Calculated properties

TiIrHgAl (F4̄3m) by SCAN => computed band gap 0.00 eV